InTlRb2O4 (space group P2/m, No. 10), +2% biaxial strain in the (010) plane, other dimensions held / r2SCAN / static permittivity: 13.4
2H-AlAgO2, -0.75% biaxial strain in the (11-20) plane / optB88-vdW / calculated band gap: 1.65 eV [measured: unstrained AlAgO2 (β, cristobalite type): band gap 2.95 eV]